First-principles data

compound, space group, method, remark, mean electron effective mass [electron masses]
rhombohedral LiScTe2, "R-3m, no. 166", LDA, doubtful: the gap is so narrow that the bands may be inverted, 0.44
monoclinic Sn2ZrF8, "C2/m, no. 12", LDA, -, 1.20
rhombohedral Pb3ZnSTe3, "R3m, no. 160", HSE06, -, 0.19
cubic KBaSb, "F-43m, no. 216", PBEsol+D3(BJ), doubtful, 1.53